First-principles data

Q: What does transition-state theory on rev-vdW-DF2//r2SCAN+rVV10 give for a full inhibitor layer of diethyl sulfide (bound by Et2S → Et2S*) on a-HfO₂ with a surface OH coverage of 6.7 per nm² (1.19 nm² periodic slab, molecular surface concentration 2.5 nm⁻²) (remark: r2SCAN+rVV10 missed its lab check on layers' densities and losses; one patch of a glass that a learned potential made; this layer may not form)?
A: The common logarithm of k_des in s⁻¹ for the molecularly adsorbed species leaving intact at 150 °C is 10.2, the common logarithm of k_des in s⁻¹ for the molecularly adsorbed species leaving intact at 250 °C is 11.5, the common logarithm of k_des in s⁻¹ for the molecularly adsorbed species leaving intact at 350 °C is 12.3 and the common logarithm of k_des in s⁻¹ for the molecularly adsorbed species leaving intact at 450 °C is 12.9.

Q: What does r2SCAN+rVV10 give for Gd-substituted wurtzite Ga₀.₇₅Sc₀.₂₅N (8.33% cation-site substitution) (fully relaxed, single Ga₃₂Sc₁₂Gd₄N₄₈ SQS)?
A: The mean Z*⊥(N), perpendicular to c is -2.84 e and the mean Z*33 of N (3 ∥ c) is -2.99 e.

Q: What does one-shot HSE06 on r2SCAN+rVV10 orbitals and geometries give for a free-standing (101) film of 6 cation layers cut from polar orthorhombic (Pca21) Hf0.5Zr0.5O2 (polar axis c, Hf and Zr in alternate planes, bare) (remark: this method missed its lab check; the k-mesh can miss a band edge)?
A: The bulk-based ionization potential (IP) of the positive polar face is 7.30 eV and the ionisation energy I from bulk Ev at the surface with negative bound charge is 8.21 eV.

Q: What does LAK + Landauer transport give for the hcp Ru(0001) / P-3m1 Pt2Al3(11-20) junction (ordered bottom → top, 12:2 lateral supercell, strained ≤2.1%, close-packed directions in parallel) (remark: the same calculation in r2SCAN missed its lab check on sharp joins of pure metals; an idealized interface)?
A: The ASR (area-specific resistance) is 2.38 fΩ m², the mean electron reflectance for upward incidence from the lower Ru is 84.0 %, the average reflection probability of electrons arriving from the overlying Pt₂Al₃ is 44.3 % and the Landauer–Büttiker conductance per unit area is 0.2690 ×10¹⁵ S/m².

Task: estimate the r2SCAN result for an O atom (bonded to 3 Ga; 2.67 Å from the defect) at an O vacancy holding one H (charge -1; as H on metal; the missing O was bonded to 3 Ga; nearest metals Ga at 1.5 Å, Ga at 1.7 Å, Ga at 2.2 Å, Ga at 2.9 Å and Ga at 3.4 Å) in glassy Ga₂O₃ (remark: not checked against measurements; a learned potential made the glass; metals trap two of the electrons, and in HSE06 such forms are almost never as stable as charge +1; includes a lasting rearrangement of the glass; without the cell's charged background, about 0.2 eV higher per unit of positive charge; with the core hole its sign may differ).
Answer: ΔEB(O 1s, initial state) with respect to the pristine-film O average 0.09 eV and change in the atom's initial-state O 1s binding energy on introducing the defect 0.19 eV

Task: estimate the rev-vdW-DF2 result for SiClCH₂CHCH₂* decomposition to CH₂CHCH₂* + SiCl* on an Si-terminated PtSi(011) slab with axes labelled so that b < a < c (remark: not checked against measurements).
Answer: ΔrE for separately adsorbed species 0.27 eV

Task: estimate the rev-vdW-DF2 result for N(CH₃)₂* + NH₃* → HN(CH₃)₂* + NH₂* on W(110) (remark: not checked against measurements).
Answer: ΔrE for separately adsorbed species -0.14 eV

Q: What does r2SCAN ΔSCF on r2SCAN+rVV10 geometries give for a surface Si atom (bonded to 3 Co and 3 Si, and to Cl of the adsorbate; 0.1 Å below the adsorbate-free surface's top heavy atom) beside reacted SiMeCl3 (split into CH3Cl2Si (on Co and Si) and Cl (on Co and Si)) on bare CoSi2(111), ending in a Si-Co-Si trilayer (coverage 0.91 per nm²) (remark: its lab check passed, but had no case like this; other products may be lower)?
A: The binding energy of the Si 2p3/2 photoemission line (zero at the Fermi level, calibrated using one measured line) is 99.56 eV, the ΔEB(Si 2p3/2) relative to the substrate line is 0.17 eV, the initial-state term of ΔEB(Si 2p3/2) relative to the substrate line is 0.27 eV and the final-state contribution to the Si 2p3/2 core-level shift relative to the substrate peak is -0.10 eV.

Task: estimate the r2SCAN result for a-InGaZnO₄ (cooled at 270 K/ps) with interstitial H (charge state +1, hydroxyl group, O–Ga bonds 1.93 and 2.29 Å, O–Zn bond 2.00 Å, nearest H···O contact 2.73 Å) (remark: a learned potential made the glass; this method's wavenumbers just missed their lab check).
Answer: O-H stretching vibration wavenumber without anharmonic correction 3728 cm⁻¹, oxygen–hydrogen bond length 0.968 Å and Bader charge of H 0.60 e

Task: estimate the r2SCAN result for hydrogen solute at the Σ7 CSL symmetric tilt boundary (321)[1̄11] in fcc rhodium (1 solute atom per 0.81 nm²) (remark: not checked against measurements; the host has moments that may be an artifact).
Answer: free-surface segregation energy from an interstitial site in bulk Rh (negative if bound), solute left where the cleavage finds it -0.80 eV

Q: What does rev-vdW-DF2 give for the surface dissociation step CH₃CH(CH₃)NCCH* + * → CH₃C(CH₃)NCCH* + H* on Co/Si-terminated CoSi(100) (remark: this method missed its lab check)?
A: The reaction barrier measured from the adsorbed reactant is 1.04 eV.

Q: What does LAK on r2SCAN geometries give for a Zn atom (neighbours O at 1.90, 1.94 and 2.08 Å; H at 1.72 Å; nearest metal In at 2.84 Å; 1.72 Å from the defect) at an O vacancy holding two H (charge 0; as two H on metals; the missing O was bonded to 1 In, 1 Ga and 1 Zn; nearest metals Ga at 2.2 Å, Zn at 2.2 Å, In at 2.3 Å, Zn at 3.3 Å and Zn at 3.5 Å) in amorphous In-Ga-Zn oxide (In:Ga:Zn = 1:3:6) (remark: such values missed their lab check; a learned potential made the glass)?
A: The ⁶⁷Zn quadrupole coupling C_Q (eQV_zz/h) is 24.9 MHz and the EFG asymmetry parameter η is 0.59.

Task: estimate the HSE06 on r2SCAN geometries result for heavily iodine-doped ZnO (P63mc, 6.25% of the oxygen replaced, 2.6×10²¹ dopant atoms/cm³) (periodically repeated neutral dopants, lattice constants fixed at the undoped r2SCAN values, no SOC) (remark: not checked against measurements; the valence band edge is ill-defined).
Answer: calculated mean energy of the I p level in the gap (above the valence band edge) 0.13 eV, calculated bottom of the I p level in the gap (above the valence band edge) 0.06 eV, calculated top of the I p level in the gap (above the valence band edge) 0.32 eV, fractional occupation of the I p impurity level within the gap 100 % and share on I of the I p level in the gap 33 %

Q: What does ωB97M-V//ωB97X-D3(BJ) give for the gas-phase dissociative ionization e⁻ + 4-MeOC6H4NH2 → C6H6N (SMILES Nc1cc[c]cc1) + OCH3⁺ (rearranged) + 2 e⁻ (parent molecule: 4-methoxyaniline)?
A: The thermodynamic threshold energy at 0 K is 11.47 eV.

Task: estimate the scalar-relativistic CCSD(T) result for an isolated pair of neutral Nb and Bi atoms (lowest electronic state found, relative to the separate atoms) (remark: not checked against measurements).
Answer: interaction energy at a separation of 0.5 Å 3922.2 eV, interaction energy at a separation of 0.6 Å 2176.6 eV, interaction energy at a separation of 0.7 Å 1278.2 eV, interaction energy at a separation of 0.8 Å 765.6 eV, interaction energy at a separation of 0.9 Å 471.8 eV and interaction energy at a separation of 1 Å 301.3 eV

Task: estimate the rev-vdW-DF2 result for a parallel bilayer heterojunction with GaSe beneath HfSe₂ sliding into the AbbA CaB state from the AbbA BcA state (stacking listed bottom to top, anions in uppercase, layers strained to a common in-plane lattice constant) (remark: not checked against measurements; sensitive to the choice of valence shells).
Answer: interlayer binding energy (in AbbA BcA stacking) 17.57 meV/Å², sliding barrier (out of AbbA BcA stacking) 21.22 meV per unit cell, sliding barrier per area (out of AbbA BcA stacking) 1.735 meV/Å², sliding barrier (out of AbbA CaB stacking) 7.39 meV per unit cell and peak interlayer shear stress (out of AbbA BcA stacking) 349 MPa

Task: estimate the RPBE on r2SCAN geometries result for Sn diffusion via vacancies in MoSi₂ (I4/mmm) (occupying the Si lattice site, associated with a missing Si atom) (remark: the same calculation in r2SCAN missed its lab check; may not be converged with the cell's size).
Answer: Ea for diffusion at constant cv 0.27 eV

Q: What does PBEsol give for NaCl-type AlN with Gd substituting 8.33% of the cations (fully relaxed, single Al₄₄Gd₄N₄₈ SQS) (remark: not checked against measurements)?
A: The lattice constant a is 4.154 Å.

Task: estimate the transition-state theory on r2SCAN+rVV10 (no better than guessing on published processes) result for the initial uptake of bis(cyclopentadienyl)dimethylhafnium with no inhibitor on amorphous WO₃ (a proxy for native W oxide) versus amorphous SiO₂ at OH surface densities of 4.1 and 4.1 nm⁻² respectively (precursor pressure of 10 Pa) (remark: this method missed its lab check on sticking probabilities; first steps on ideal surfaces, not a film's selectivity; one patch of a glass that a learned potential made; the slab has a lower form; this approach missed its lab check on selectivity).
Answer: orders of magnitude in uptake-rate ratio, oxidized W over SiO₂, at 150 °C 0.0, orders of magnitude in uptake-rate ratio, oxidized W over SiO₂, at 250 °C 0.0 and orders of magnitude in uptake-rate ratio, oxidized W over SiO₂, at 350 °C 0.2

Task: estimate the ωB97M-V//ωB97X-D3(BJ) result for gas-phase cleavage of ZnH(NH₂)⁺ into ZnH and NH₂ with charge retention on NH₂ (remark: not checked against measurements).
Answer: fragmentation energy at 0 K 5.78 eV

Task: estimate the HSE06 result for P42/nmc tetragonal Hf₀.₅Zr₀.₅O₂:(Nb,N), Nb on 12.5% of cation sites, N on 6.25% of anion sites (fully relaxed, single Hf₁₄Zr₁₄Nb₄O₆₀N₄ SQS) (remark: not checked against measurements; the tetragonal cell is distorted, and is tetragonal only on average).
Answer: pseudocubic short-axis length 5.066 Å, median of the three pseudocubic lattice parameters 5.068 Å and longest cell edge in the pseudocubic setting 5.232 Å

Task: estimate the PBEsol result for HfO₂ (polar orthorhombic, No. 29) doped with Y and Ta on 6.25% and 6.25% of the cation sites respectively ((001) film with εxx = εyy = 0% in the film plane, one quasirandom Hf₂₈Y₂Ta₂O₆₄ supercell, monodomain, index 1 for the long axis, index 3 for the polarization direction relative to fluorite) (remark: not checked against measurements).
Answer: piezoelectric modulus e33 -1.36 C m⁻², piezoelectric modulus e31 -1.59 C m⁻², piezoelectric modulus e32 -1.40 C m⁻², piezoelectric modulus e15 -0.22 C m⁻² and piezoelectric modulus e24 0.71 C m⁻²

Task: estimate the r2SCAN + Boltzmann transport (3- and 4-phonon and isotope scattering) result for BN (F-43m) (300 K, relaxation-time approximation).
Answer: phonon mean free path at 10% cumulative thermal conductivity 74 nm, phonon mean free path at 50% cumulative thermal conductivity 280 nm and phonon mean free path at 90% cumulative thermal conductivity 6200 nm

Task: estimate the ωB97M-V//ωB97X-D3(BJ) result for the gas-phase dissociation SnMe2(OMe)2 → SnMe2(OMe) + OCH3 (remark: not checked against measurements).
Answer: bond strength (BDE, 0 K) 3.42 eV